With r2SCAN+rVV10, we obtain for MoCl5 on the 0.25 ML hcp-O (2×2) precovered Ru(0001) surface (coverage 0.99 per nm², intact) (remark: at best metastable, as a reacted form is lower in r2SCAN+rVV10) a shortest Cl-Ru bond length between adsorbate and surface of 2.43 Å, a shortest Mo-O bond length between adsorbate and surface of 2.06 Å and a largest change in Mo–Cl bond distance upon adsorption of 0.391 Å.